NiPd3O8 (C2/m) by DFT (r2SCAN) (remark: the magnetic order is undecided) -> magnetization M 0.00 Bohr magnetons per atom
ordered BiSb0.5As0.5 (R3m) by r2SCAN+rVV10 -> K0 41 GPa
Ca4NiO3 (P4mm) by DFT (LDA) -> K0 100 GPa
Sc2SbTe (Pmma), spin-orbit: if heavy by Ziman's formula (on r2SCAN's electron-phonon coupling, with PBEsol's spin-orbit correction) -> (1/ρ)(dρ/dT) of the phonon-limited resistivity at 300 K in r2SCAN with any SOC correction 0.371 % per K
ordered Mg0.5Cd0.5I2 (I-4) by DFT (r2SCAN) -> elastic shear modulus 4 GPa, E 11 GPa
HgBeTe2 (I-42d) by DFT (r2SCAN) -> K0 49 GPa
NaGaSe2 (C2/c), no spin by DFT (r2SCAN) -> E_form -1.01 eV per atom
InTaO2F4 (P21/c) by hybrid DFT (HSE06) -> theoretical minimum direct band gap 2.58 eV, theoretical fundamental gap including spin–orbit effects 2.58 eV, mass per unit volume 5.58 g/cm^3, E_hull (compound itself excluded from the hull) 90 meV/atom
NiMoN2 (P63/mmc) by DFT (r2SCAN) -> elastic shear modulus 157 GPa, E 398 GPa
Lu3HfCu4Sn4 (P-43m) by DFT (r2SCAN) -> K0 97 GPa
Cu2Si2As3P (Cmm2) by G₀W₀@r2SCAN -> hot-electron lifetime at 2 eV (G0W0) 20.3 fs, electron IMFP at 2 eV (G0W0) 12.1 nm, electron IMFP at 5 eV (G0W0) 1.7 nm, quasihole lifetime at 2 eV from one-shot GW 4.0 fs, inelastic scattering length of holes at 2 eV in the G0W0 approximation 1.4 nm
fcc neodymium by r2SCAN+rVV10 -> mass per unit volume 6.87 g/cm^3, DOS(EF) 1.318 per eV per atom [observed: Nd (double hexagonal close packed, P63/mmc): density = 6.9 g/cm³ (pycnometry)]
CdBeS2 (I-42d), carriers: holes by a model fitted to full electron-phonon transport (PBEsol, on bands fitted to HSE06's, with spin-orbit coupling) -> maximum p-type power factor (direction-averaged, from a model fitted to full matrix elements) 6.7 μW/(cm K²)
YbTc2 (P63/mmc) by DFT (PBEsol) -> elastic shear modulus 37 GPa, E 104 GPa
olivine-type Mg2SnSe4 by r2SCAN+rVV10 -> E_form -1.02 eV per atom
(001)-oriented HfTa2N surface (P4/nmm) by DFT (r2SCAN) -> electron work function 3.00 eV
In2MoO6 (P321) by DFT (r2SCAN) -> volume per atom 12.2 Å³ per atom
(102)-oriented WPtP surface (Pnma) by DFT (PBEsol) -> γ_surf 1.05 J m-2
(130)-oriented Ca2HfO4 surface (Pbam) by DFT (r2SCAN) -> γ_surf 1.31 J m-2
CsGa5Sb6 (Pnn2) by r2SCAN+rVV10 -> volume per atom 31.5 Å³ per atom
LiZrSe2 (I41/amd) by DFT (PBEsol) -> E_form -1.34 eV per atom
ordered GeSe0.5S0.5 (Pmc21) by r2SCAN, over all directions -> electron effective mass 0.25 mₑ
Te5S (C2), temperature: 300, bands: hse06, carriers: electrons, doping: 19 by strained cells' stresses (r2SCAN+rVV10) -> longitudinal elastic stiffness given to AMSET 42 GPa
Cs2SrGeO4 (I-4) by DFT (r2SCAN) -> E_form -2.16 eV per atom